NiPt7Al4 in Pm, no. 6 | PBEsol | electronic density of states near the Fermi level (within about 0.4 eV): 0.426 states/eV per atom | energy relative to the composition-weighted average of Ni2Al and Pt2Al in their Pnma forms: -10.72 meV per atom
TiWCoPt in Pmmm, no. 47, Ir dopant on a Pt site (Ir_Pt), 1 in every 8 substituted | HSE06 | electronic density of states near the Fermi level (within about 0.4 eV): 0.653 states/eV per atom
Zr3TiN4 in I4/mmm, neutral Zr vacancy (site 1 of 2), 32-atom cell | HSEsol | electronic density of states near the Fermi level (within about 0.4 eV): 0.269 states/eV per atom
LiBa5Nb4O15 in R-3m, no. 166, S dopant on an O site (S_O) (site 1 of 3), 1 in every 15 substituted | r²SCAN | electronic density of states near the Fermi level (within about 0.4 eV): 0.149 states/eV per atom